Simulation summary

crystal; space group; case; functional; remark; result
cubic BAs; -; magnesium at the boron position, chemical potentials referenced to the elemental phases; hybrid DFT (HSE06); not checked against measurements; "defect formation energy at mid-gap 2.53 eV; stable charge state q at midgap E_F -1 e; defect formation energy at the valence band maximum (q = 0) 3.01 eV; defect formation energy at the valence band maximum (q = -1) 3.45 eV"
ZnInGaO4; R3m; Ir on In's site, with the pure elements as reservoirs; hybrid DFT (HSE06); "a hybrid suits this metal reservoir poorly; not checked against measurements"; "defect formation energy at mid-gap 2.25 eV; stable charge state q at midgap E_F 1 e; defect formation energy at the valence band maximum (q = +2) -0.10 eV; defect formation energy at the valence band maximum (q = +1) 0.73 eV; defect formation energy at the valence band maximum (q = 0) 2.66 eV"